Crystal  Space group  Method  Remark  Result
CoPdNi4  P2/m  LDA  doubtful: it includes the strain energy of another functional's geometry  ΔH_mix relative to CoNi2 (I4/mmm) and PdNi2 (I4/mmm) 35.93 meV atom⁻¹
Co3PdNi8  C2/m, No. 12  PBEsol  -  ΔH_mix relative to CoNi2 (I4/mmm) and PdNi2 (I4/mmm) 23.97 meV atom⁻¹; ν_VRH 0.290; v_L (polycrystal) 6.263 km/s; polycrystalline transverse sound velocity 3.405 km/s; θ_D from the mean sound velocity 511.9 K